Simulation summary

## cubic La4 Si3 (I4̄3d)
a learned potential, on a structure that the potential relaxed and DFT didn't results
MLIP-relaxed volume (no DFT relaxation): 28.47 Å³ per atom
E_f (MLIP energy and geometry, not DFT-relaxed): -0.694 eV/atom
ΔE_MLIP vs. competing phases (MLIP-relaxed, not DFT-relaxed): 10 meV atom⁻¹

## SrCdSn (P-62m), (11-21) surface
DFT (r2SCAN) results
surface formation energy: 0.66 J/m2

## TiTa3Pt8 (Amm2)
DFT (r2SCAN) results
volume: 15.9 Å³ per atom

## orthorhombic Au1 Cs2 F1 (Pnma), Hᵢ center
the study of a defect in HSE06 (on r2SCAN+rVV10's structures) results
HSE06 acceptor ionisation energy of the defect, measured from the top of the valence band: 2.86 eV
HSE06 depth of the defect's deepest level from the nearer band edge: 1.02 eV
H_i donor depth below the CBM, calculated with the HSE06 hybrid functional: 1.02 eV

## rhombohedral Al1 As4 Ga1 In2 (R3m)
DFT (r2SCAN) results
optical dielectric constant calculated with r2SCAN: 11.17

## monoclinic Ca6 La1 Li1 O24 Ti8 (Pm), (010) face
DFT (r2SCAN) results
E_vac − E_VBM: 5.00 eV

## Sc3ON2 (Immm), (001) surface
DFT (r2SCAN) results
surface formation energy: 1.39 J/m2

## cubic Cd16 S15 (I4̄3m), V_Cd[0] center, Cd-rich
r2SCAN+rVV10 results
energy of formation: 2.07 eV